Within DFT (PBEsol), ordered In0.75Al0.25As0.875Sb0.125 (P3m1, no. 156) is found to have a heat of formation of -0.2 eV per atom.
Within DFT-LDA, Mo6Cr7 (R-3m) (remark: doubtful: it includes the strain energy of another functional's geometry) is found to have a heat of formation of 0.1 eV per atom.
ordered Ta0.875Nb0.125C (R-3m, no. 166) was studied in r2SCAN+SOC (remark: doubtful: it includes the strain energy of another functional's geometry), where its heat of formation equals -0.7 eV per atom.
Cd3HgZn6S10 (Pm) was studied in DFT-LDA (remark: doubtful: it includes the strain energy of another functional's geometry), where its heat of formation equals -0.8 eV per atom.
Within r2SCAN+SOC, intermetallic Hf4Ir3Cu (I4/mmm, no. 139) is found to have a heat of formation of -0.8 eV per atom.
Within rev-vdW-DF2, BiAuSbF12 (P1, no. 1) is found to have a heat of formation of -1.8 eV per atom.
Within r2SCAN meta-GGA, ordered LaCu4Al0.5In0.5 (Immm, no. 71) is found to have a heat of formation of -0.2 eV per atom.
Within DFT (PBEsol), trirutile zinc tantalate is found to have a heat of formation of -2.6 eV per atom.
Co3FeLa2As2N2 (Cm, no. 8) was studied in MACE-MPA-0 (machine-learned potential), where its heat of formation equals -0.8 eV per atom.
Within HSE06 hybrid DFT, intermetallic LaHf2Ir2 (I4/mmm, no. 139) (remark: doubtful: it includes the strain energy of another functional's geometry) is found to have a heat of formation of -0.9 eV per atom.
Within r2SCAN+rVV10+SOC, K2PbSnAs2 (P3m1) (remark: doubtful: it includes the strain energy of another functional's geometry) is found to have a heat of formation of -0.5 eV per atom.
Tl3CdSb (thallium cadmium antimonide) (P2_1/m, no. 11) was studied in r2SCAN meta-GGA, where its heat of formation equals 0.1 eV per atom.
Within GAM, La6PAs5 (C2/m, no. 12) (remark: doubtful: it includes the strain energy of another functional's geometry) is found to have a heat of formation of -1.1 eV per atom.
A sheet of 1T-NbTe2 (P-3m1) (1 layer) was studied in r2SCAN+D3(BJ), where its heat of formation equals -0.4 eV per atom.
PbCdSn2S4 (lead cadmium tin sulfide) (C2/m, no. 12) was studied in DFT-LDA (remark: doubtful: it includes the strain energy of another functional's geometry), where its heat of formation equals -0.5 eV per atom.
Within SevenNet-l3i5 (machine-learned potential), Pd2AuAgSn4 (P-3m1) is found to have a heat of formation of -0.3 eV per atom.
Within DFT (PBEsol), Li3AgO4 (lithium silver oxide) (Pmmm, no. 47) is found to have a heat of formation of -0.9 eV per atom.
CaPS3 (R-3, no. 148) was studied in r2SCAN+D3(BJ), where its heat of formation equals -1.3 eV per atom.
MgCu2SiS2Te2 (Fmm2) was studied in r2SCAN meta-GGA, where its heat of formation equals -0.5 eV per atom.
Within DFT-LDA, CaRh2GaGe (calcium rhodium gallium germanide) (P4/nmm, no. 129) (remark: doubtful: it includes the strain energy of another functional's geometry) is found to have a heat of formation of -0.8 eV per atom.
Ag2SbTe2Se (Cmc2_1, no. 36) was studied in TM (remark: doubtful: it includes the strain energy of another functional's geometry), where its heat of formation equals 0.1 eV per atom.
V2Ga3Si (vanadium gallium silicide) (Fdd2, no. 43) was studied in r2SCAN meta-GGA, where its heat of formation equals -0.1 eV per atom.
Within r2SCAN-L, Sc4S (scandium sulfide) (R-3m, no. 166) (remark: doubtful: it includes the strain energy of another functional's geometry) is found to have a heat of formation of -0.8 eV per atom.
Within r2SCAN meta-GGA, Mg4N2HF (Imma) is found to have a heat of formation of -1.3 eV per atom.